Computed values

formula; space group; case; functional; remark; result
Al2AsSb; P3m1; +2% biaxial strain in the (0001) plane; DFT (PBEsol); -; out-of-plane strain normal to (0001) -0.942 %
germanium(II) sulfide; -; ultrathin sheet, +0.5% equibiaxial in-plane strain; DFT (PBE); without LO-TO splitting; highest optical phonon frequency at Γ 336 cm⁻¹